| Compound | Case | Method | Si-S distance at the transition state (a bond that the reaction forms) [Å] | O-H distance at the transition state (a bond that the reaction forms) [Å] | Scissile S–H bond length in the transition structure [angstrom] | Scissile Si–O bond length in the transition structure [angstrom] | TS imag. freq. (lower limit) [cm⁻¹] |
|---|---|---|---|---|---|---|---|
| α-cristobalite SiO2(101) with 4.9 single silanols per nm² | etch step (*O)SiF3 + H2S(g) → *OH + SiF3(SH)(g) (H2S breaking the last Si-O back bond; once the site has reacted with 2 HF), 1.63 nm² cell | r2SCAN+rVV10 | 2.33 | 1.18 | 1.70 | 1.80 | 867 |